Computed values

## anatase TiO2 (space group I41/amd), (101) surface, 10.5 Å film
Buckingham (force field) results
surface energy: 1.40 J/m2
measured: TiO2 (anatase, I41/amd): mean surface energy 0.7 J/m²